Computed values

Si(111) surface with each topmost Si atom bonded to one H atom, etch step (*Si)GeH3 + HF(g) + H2O(g) → *SiH + GeH3F(g) + H2O(g) (HF breaking the last Ge-Si back bond, with H2O as the proton's relay), simulation box with 1.15 nm² in-plane area | HSE06-D3(BJ)//r2SCAN+rVV10 (remark: its k-points omit Γ, so the gap may be too wide; the saddle covers only part of the step) | computed Eg of the thin slab at the TS, surface states included: 1.83 eV
NH₂/NH-terminated β-Si₃N₄(0001) (6.0 and 6.0 nm⁻², respectively), reaction N-H* + SiH2Cl2 → N-SiHCl2* + H2 (first ligand exchange), simulation box cross-sectional area: 1.50 nm2 | HSE06-D3(BJ)//r2SCAN+rVV10 | computed pre-reaction bandgap of the thin slab with surface states included: 4.14 eV | pre-reaction HOMO level of the slab relative to E_vac: -4.87 eV | E_LUMO − E_vac of the slab before reaction: -0.73 eV
α-cristobalite SiO₂(101) surface with 4.9 single silanols/nm², etch step (*O)3SnF + H2O(g) → (*O)2SnF(OH)···*OH (H2O adding across the Sn-O back bond; Sn in place of the reacting Si atom), simulation box with 1.63 nm² in-plane area | HSE06-D3(BJ)//r2SCAN+rVV10 | computed pre-reaction bandgap of the thin slab with surface states: 6.20 eV | E_HOMO (slab, before reaction, vs. vacuum): -9.18 eV | vacuum-aligned LUMO level of the starting slab: -2.97 eV | computed Eg of the thin slab at the TS, surface states included: 6.05 eV | computed E_gap (thin slab, incl. surface states, products adsorbed): 6.30 eV